Simulation summary

At the SG4 level, the (10-10) surface of RuB in P63/mmc (12.3 Å film) (remark: doubtful: it includes the strain energy of another functional's geometry) shows a surface energy of 2.51 J/m².
At the mBEEF level, TaRu3Al2(110) in P4/mmm (d_slab = 8.7 Å) (remark: doubtful: it includes the strain energy of another functional's geometry) shows a surface energy of 2.63 J/m².
According to vdW-DF2, TiFeIrGa(110) in F-43m (d_slab = 4.2 Å) (remark: doubtful: it includes the strain energy of another functional's geometry) has a surface energy of 1.45 J/m².
According to vdW-DF-C09, the (010) surface of V3Cu in Cmmm (3.9 Å film) (remark: doubtful: it includes the strain energy of another functional's geometry) has a surface energy of 2.78 J/m².
At the LDA level, the (111) surface of Fe3As in Pm-3m (4.1 Å film) shows a surface energy of 1.58 J/m².
At the HISS level, CuNbO3(010) in P-1 (d_slab = 9.0 Å) (remark: doubtful: it includes the strain energy of another functional's geometry) shows a surface energy of 0.63 J/m².
At the MS-B86bl level, YNi2SiP(100) in I4mm (d_slab = 5.8 Å) (remark: doubtful: it includes the strain energy of another functional's geometry) shows a surface energy of 1.73 J/m².
At the PET-MAD-S 1.6 (machine-learned potential) level, the (010) surface of PtGeTe in Pca21 (18.9 Å film) shows a surface energy of 0.59 J/m².
According to r2SCAN+SOC, TiNb(110) in I4/mmm (d_slab = 14.7 Å) has a surface energy of 2.04 J/m².
At the rev-vdW-DF2 level, Ba2Ca3Ag2(001) in C2/m (d_slab = 8.8 Å) shows a surface energy of 0.53 J/m².
According to HSE03+SOC, BaCa2Sn(001) in Cmcm (d_slab = 9.0 Å) (remark: doubtful: it includes the strain energy of another functional's geometry) has a surface energy of 0.58 J/m².
According to PBEsol, MgCdSTe(11-20) in R3m (d_slab = 4.3 Å) has a surface energy of 0.28 J/m².
According to PBEsol, the (11-20) surface of MgHgZn2S4 in R3m (5.9 Å film) has a surface energy of 0.43 J/m².
At the HSE03 level, V8Mo4Cr(110) in C2/m (d_slab = 7.6 Å) (remark: doubtful: it includes the strain energy of another functional's geometry) shows a surface energy of 3.15 J/m².
At the PBEsol level, the (110) surface of PdAl in P213 (13.7 Å film) shows a surface energy of 1.95 J/m².
At the PET-OMAD-S (machine-learned potential) level, the (100) surface of CsBeF3 in P212121 (7.2 Å film) shows a surface energy of 0.24 J/m².